{"formula": "Al2CuSi2As5(1 5 0)", "sg": "#5", "xc": "DFT (r2SCAN)", "remark": "may be polar", "surface energy per unit area [J m⁻²]": 0.8}
{"formula": "Bi2PbTl2(1 0 7)", "sg": "#107", "xc": "r2SCAN+rVV10", "remark": "perhaps lowered by a distortion", "surface energy per unit area [J m⁻²]": 0.4}
{"formula": "Th3Sb4", "sg": "I-43d", "case": "(611) surface", "xc": "DFT (r2SCAN)", "remark": "may be polar", "surface energy per unit area [J m⁻²]": 1.0}
{"formula": "Sr3LaTiNb3O12", "sg": "R-3m", "case": "(21-31) surface", "xc": "DFT (r2SCAN)", "surface energy per unit area [J m⁻²]": 1.3}
{"formula": "Y4Ba3O9(10-12)", "sg": "#182", "xc": "DFT (r2SCAN)", "remark": "may be polar", "surface energy per unit area [J m⁻²]": 1.2}
{"formula": "CuLaSbO(1 0 2)", "sg": "#129", "xc": "r2SCAN+rVV10", "surface energy per unit area [J m⁻²]": 0.8}
{"formula": "Nd4O5Se", "sg": "P-3m1", "case": "(01-13) surface", "xc": "r2SCAN+rVV10", "surface energy per unit area [J m⁻²]": 1.2}
{"formula": "tetragonal Mo2N(1 0 0)", "xc": "DFT (r2SCAN)", "surface energy per unit area [J m⁻²]": 2.0}
{"formula": "Mg2Cd8Sb3As17", "sg": "C2", "case": "(115) surface", "xc": "r2SCAN+rVV10", "remark": "may be polar", "surface energy per unit area [J m⁻²]": 0.7}
{"formula": "RuTc3Sc2(21-30)", "sg": "#194", "xc": "DFT (r2SCAN)", "surface energy per unit area [J m⁻²]": 2.4}
{"formula": "Cs3Fe2AuAl2H12", "sg": "P-1", "case": "(1-30) surface, no spin", "xc": "r2SCAN+rVV10", "surface energy per unit area [J m⁻²]": 0.2}
{"formula": "Ta4SiAs3", "sg": "Pmm2", "case": "(012) surface", "xc": "r2SCAN+rVV10", "surface energy per unit area [J m⁻²]": 2.3}
{"formula": "GaLiAs4(1 0 3)", "sg": "#76", "xc": "DFT (r2SCAN)", "remark": "may be polar", "surface energy per unit area [J m⁻²]": 0.6}
{"formula": "Cs2BaPbV2O8", "sg": "P21", "case": "(100) surface", "xc": "DFT (r2SCAN)", "surface energy per unit area [J m⁻²]": 0.3}
{"formula": "FeCoSi2", "sg": "R3", "case": "(12-32) surface", "xc": "DFT (r2SCAN)", "surface energy per unit area [J m⁻²]": 2.2}
{"formula": "PdCa3Na5(11-20)", "sg": "#189", "xc": "DFT (r2SCAN)", "surface energy per unit area [J m⁻²]": 0.3}
{"formula": "ScSbO4(0 1 1)", "sg": "#30", "xc": "DFT (r2SCAN)", "remark": "may be polar", "surface energy per unit area [J m⁻²]": 1.5}
{"formula": "Ga3AsS3(11-20)", "sg": "#160", "xc": "DFT (r2SCAN)", "surface energy per unit area [J m⁻²]": 0.5}
{"formula": "LuS2(1 1 1)", "sg": "#129", "xc": "r2SCAN+rVV10", "surface energy per unit area [J m⁻²]": 0.7}
{"formula": "Ta3Os", "sg": "P4/mmm", "case": "(102) surface", "xc": "DFT-PBEsol", "surface energy per unit area [J m⁻²]": 2.9}
{"formula": "covellite CuS(21-30)", "sg": "#194", "xc": "DFT (r2SCAN)", "surface energy per unit area [J m⁻²]": 0.5}
{"formula": "NaGeTe2(0 1 0)", "sg": "#13", "xc": "r2SCAN+rVV10", "surface energy per unit area [J m⁻²]": 0.3}
{"formula": "BaAg2GeS4", "sg": "I-42m", "case": "(001) surface", "xc": "DFT (r2SCAN)", "remark": "may be polar", "surface energy per unit area [J m⁻²]": 0.7}
{"formula": "AgGeSbS3(0 1 1)", "sg": "#14", "xc": "DFT (r2SCAN)", "surface energy per unit area [J m⁻²]": 0.2}